Simulation summary

monoclinic Y3Ni8Ag (Cm, #8), neutral yttrium antisite on the nickel site (site 2 of 4), simulation box of 36 atoms by DFT (PBEsol) (remark: doubtful: it relaxed to a cell whose proportions differ from the given one's by over 8%) → average DOS within approximately ±0.4 eV of the Fermi level 0.765 states/eV per atom
tetragonal Ca3Pd2Ag (P4/mmm, #123) by mBEEF → average DOS within approximately ±0.4 eV of the Fermi level 0.382 states/eV per atom
Mn6Cu5AuGa6 (P-62m), middle pair by r2SCAN meta-GGA → average DOS within approximately ±0.4 eV of the Fermi level 0.434 states/eV per atom, near-E_F spin polarization -52.69 %, total spin magnetic moment of the cell 44.64 μB, max. atomic spin moment m_s 3.972 μB
tetragonal PdPtNi2Ge2 (P4mm, #99) by TM → average DOS within approximately ±0.4 eV of the Fermi level 0.243 states/eV per atom
monoclinic Pt2S2SeTe (P2/m, #10), neutral sulfur antisite on the selenium site, simulation box of 24 atoms by rVV10 → average DOS within approximately ±0.4 eV of the Fermi level 0.297 states/eV per atom
rhombohedral SrGe2P2 (R-3m, #166) by rev-vdW-DF2 → average DOS within approximately ±0.4 eV of the Fermi level 0.072 states/eV per atom
tetragonal TiTa2NbC4 (P4mm, #99), molybdenum replacing tantalum (site 1 of 2), 1 of 8 replaced by r2SCAN+SOC → average DOS within approximately ±0.4 eV of the Fermi level 0.311 states/eV per atom
alpha-WP2, silver replacing tungsten, dopant: Ag, 16.7% by r2SCAN+SOC → average DOS within approximately ±0.4 eV of the Fermi level 0.333 states/eV per atom
triclinic Ba5Bi2P (P-1, #2), neutral barium vacancy (13-fold site), simulation box of 32 atoms by HSE06 hybrid DFT → average DOS within approximately ±0.4 eV of the Fermi level 0.300 states/eV per atom
tetragonal SrFeB (P4/nmm, #129), lanthanum replacing strontium, 1 of 8 replaced by DFT (PBEsol) → average DOS within approximately ±0.4 eV of the Fermi level 0.830 states/eV per atom, near-E_F spin polarization -30.77 %, total spin magnetic moment of the cell 6.105 μB, max. atomic spin moment m_s 0.808 μB
monoclinic Mg4Cu2AuGe (C2/m, #12) by DFT (PBEsol) → average DOS within approximately ±0.4 eV of the Fermi level 0.285 states/eV per atom, mixing enthalpy with respect to R-3m Mg4Au3Ge and R-3m Mg4Cu3Ge -14.50 meV atom⁻¹
tetragonal V2Ir3Al (P4/mmm, #123), cadmium replacing aluminum, 1 of 4 replaced by r2SCAN+SOC → average DOS within approximately ±0.4 eV of the Fermi level 0.813 states/eV per atom
Zr6FeAl2 (P-62m), neutral Fe-on-Al antisite, 27-atom cell by HSE06 hybrid DFT → average DOS within approximately ±0.4 eV of the Fermi level 0.817 states/eV per atom
triclinic In7N6As (P1, #1), neutral indium vacancy (site 5 of 7), simulation box of 28 atoms by HSE06 hybrid DFT → average DOS within approximately ±0.4 eV of the Fermi level 0.200 states/eV per atom
tetragonal V2Cr3 (I4/mmm, #139), zirconium replacing vanadium, 1 of 10 replaced by r2SCAN+rVV10 → average DOS within approximately ±0.4 eV of the Fermi level 0.833 states/eV per atom
cubic V3Ni (Pm-3n, #223), zirconium replacing vanadium, 1 of 24 replaced by HSE06 hybrid DFT → average DOS within approximately ±0.4 eV of the Fermi level 0.775 states/eV per atom
rhombohedral Hf4Ti3C3N4 (R3m, #160), boron replacing carbon (site 3 of 3), dopant: B, 11.1% by r2SCAN meta-GGA → average DOS within approximately ±0.4 eV of the Fermi level 0.290 states/eV per atom
monoclinic Zr4C2SO (C2/m, #12) by DFT (PBEsol) → average DOS within approximately ±0.4 eV of the Fermi level 0.301 states/eV per atom
hexagonal Ti4GaSiC2 (P-6m2, #187), cadmium replacing gallium, 1 of 4 replaced by r2SCAN meta-GGA → average DOS within approximately ±0.4 eV of the Fermi level 0.374 states/eV per atom
monoclinic Nb6Mo5Rh (C2/m, #12), neutral rhodium antisite on the molybdenum site (site 2 of 3), simulation box of 24 atoms by HSEsol → average DOS within approximately ±0.4 eV of the Fermi level 0.395 states/eV per atom
HfZrAg (P4/nmm), Zn substituting for Ag, 1 in 8 by BEEF-vdW → average DOS within approximately ±0.4 eV of the Fermi level 0.932 states/eV per atom
La2Pd5Si2 (P4/mmm), neutral Pd-on-La antisite (12-fold site), 36-atom cell by HSE06 hybrid DFT → average DOS within approximately ±0.4 eV of the Fermi level 0.417 states/eV per atom
monoclinic Rh2CuAl8 (C2/m, #12), neutral rhodium vacancy, simulation box of 33 atoms by DFT (PBEsol) → average DOS within approximately ±0.4 eV of the Fermi level 0.318 states/eV per atom
Sr2Mg4SnGe3 (C222) by DFT-LDA (remark: doubtful) → average DOS within approximately ±0.4 eV of the Fermi level 0.199 states/eV per atom